Calculated properties

| formula | symmetry | method | remark | excess enthalpy over a mechanical mixture of I4/m Ba₄Al and I4/m Ba₄Zn [meV/atom] |
|---|---|---|---|---|
| tetragonal ZnAl₂Ba₁₂ | I4/m | optB88-vdW | doubtful: it includes the strain energy of another functional's geometry | -11.78 |